DFT results

PdSrP (001) surface in P2₁3, d_slab = 9.5 Å | BLYP | DOS within ~0.2 eV of EF: 0.450 states/eV per atom
Ag2Ga2Se3Po in C2, neutral Po vacancy, 32-atom cell | DFT-HSE06 | calculated max. energy gap near EF: 1.444 eV | calculated gap between the highest occupied and lowest unoccupied levels: 1.444 eV
1T-TaS₂, Pb incorporated on the Ta sublattice (Pb_Ta), 25% Pb doping | PBEsol+SOC | DOS within ~0.4 eV of EF: 0.308 states/eV per atom
MoHfAs (101̄0) surface in P6̄2m, d_slab = 12.2 Å | DFT-r2SCAN | WF: 3.98 eV